Simulation summary

1. Cr₂MnPt₉ (P4/mmm): r²SCAN average Bader volume of Cr 9.4 Å3, average Bader volume of Mn 9.6 Å3, average Bader volume of Pt 16.7 Å3
2. C₁₁H₉Cl₂N₃O₄ (P1̄): HSE06 calculated band-gap energy 2.06 eV
3. C₁₁H₉CuIN₃O (P1̄): r2SCAN+rVV10 conduction-band effective mass at 23° from the a axis 2.4 mₑ, electron effective mass me* (19° off the b-axis) 5.8 mₑ, conduction-band effective mass at 5° from the normal to the (001) plane 15 mₑ
4. HfTaNi₄ (Imma): r²SCAN zz component of the Hf electric-field-gradient tensor in its principal axis system 8.02 ×10²¹ V/m², EFG asymmetry parameter η at the Hf site 0.58, absolute value of eQV_zz/h at the hafnium nucleus 653 MHz, highest ν_NQR(Hf) 135 MHz, zz component of the Ta electric-field-gradient tensor in its principal axis system -4.20 ×10²¹ V/m², EFG asymmetry parameter η at the Ta site 0.49
5. Ca2BiScO6 (P21/c): r2SCAN shifted to the HSE06 gap static refractive index n(0) 2.03, high-frequency dielectric constant 4.12, real refractive index (589 nm) 2.09, birefringence Δn at long wavelengths 0.015, 589 nm birefringence 0.015, Abbe number 23
6. SrZn3Ti4O12 (Im-3): r²SCAN elastic modulus c11 405 GPa, elastic modulus c12 125 GPa, elastic modulus c44 103 GPa
7. Sc₄RuCu₂Zn (R3̄m): r²SCAN lightness (L*) 73, redness (a*) -2, b* coordinate in CIELAB colour space -2, colour coordinate C* (CIELAB) 3
8. YMg₂Cr₃S₈ (R3̄m): r²SCAN distance between the nearest magnesium and sulfur atoms 2.42 Å, distance between the nearest chromium and sulfur atoms 2.44 Å, distance between the nearest yttrium and sulfur atoms 2.67 Å
9. LaGa₂Sn₂ (Cmcm): r²SCAN mean Bader charge on lanthanum atoms 1.34 e, mean Bader charge on gallium atoms -0.23 e, mean Bader charge on tin atoms -0.44 e
10. PdPt2B2 (Cc): r²SCAN elastic modulus c11 281 GPa, elastic modulus c12 191 GPa, elastic modulus c13 172 GPa, elastic modulus c22 336 GPa, elastic modulus c23 210 GPa, elastic modulus c33 372 GPa
11. RbKVCl6 (C2): r2SCAN+U+rVV10 hull distance 104 meV/atom, density 2.27 g cm⁻³
12. Ba₂CeUO₆ (C2/m): r2SCAN+U shifted to the HSE06 gap RI at 589 nm (along b) 1.98, RI at 589 nm (almost normal to the bc plane) 1.99, index of refraction at 589 nm for light polarized 6° from the c-axis 2.01
13. Y₆CuSb₂ (P6̄2m): r2SCAN+rVV10 mean Bader charge on yttrium atoms 1.20 e, mean Bader charge on copper atoms -2.73 e, mean Bader charge on antimony atoms -2.23 e
14. C₆H₉ClN₂ (P1̄): HSE06 calculated smallest valence-to-conduction band separation at the same k-point 5.05 eV, calculated band-gap energy (incl. SOC) 4.84 eV
15. LaZn₅ (Cmmm): r²SCAN D(EF) 0.38 per eV per atom
16. PuBrCl₂ (Cc): r2SCAN+U depth of the opposite-spin VBM below the overall VBM 1.36 eV, onset of opposite-spin states above the bottom of the conduction band 1.70 eV
17. Mn₂CoAu (P4/mmm): r²SCAN D(EF) 0.31 per eV per atom
18. strontium selenate (SrSeO₄) (I4₁/amd): r2SCAN shifted to the HSE06 gap static refractive index n(0) 1.67, high-frequency dielectric constant 2.79, real refractive index (589 nm) 1.69, birefringence Δn at long wavelengths 0.058, 589 nm birefringence 0.060, Abbe number 59
19. Pd₂Hg₅ (P4/mbm): r²SCAN product of resistivity and electron mean free path along the least favourable axis 14.5 ×10⁻¹⁶ Ω m²
20. ScRhSn2 (Cmcm): r²SCAN ε2^inter(0.5 eV) 34, ε2^inter(0.75 eV) 33, ε2^inter(1 eV) 23, ε2^inter(1.25 eV) 26, ε2^inter(1.5 eV) 24, ε2^inter(2 eV) 18
21. AgAu₂F₈ (P1̄): r2SCAN+rVV10 occupation n_4d per Ag atom 9.3, normalized first moment of the occupied Ag 4d projected density of states about the VBM -2.26 eV, occupation n_5d per Au atom 8.6, normalized first moment of the occupied Au 5d projected density of states about the VBM -2.96 eV, occupation n_2p per F atom 5.5, normalized first moment of the occupied F 2p projected density of states about the VBM -3.29 eV
22. AgIn3Te4 (P-4m2): r2SCAN+rVV10 formation energy from the elements -0.25 eV per atom
23. SrFe₂(SO₃)₄ (P2/m): r2SCAN+U effective hole mass 6° away from the [101̄] direction 3.0 mₑ, effective hole mass 5° away from the [101] direction 6.6 mₑ, m*h,b 17 mₑ
24. Mg₂Pd₃Ga₉ (C2/c): r²SCAN occupation n_4d per Pd atom 9.3, normalized first moment of the occupied Pd 4d projected density of states about EF -4.02 eV, occupation n_4s per Ga atom 1.2, normalized first moment of the occupied Ga 4s projected density of states about EF -6.36 eV, occupation n_4p per Ga atom 2.2, normalized first moment of the occupied Ga 4p projected density of states about EF -3.89 eV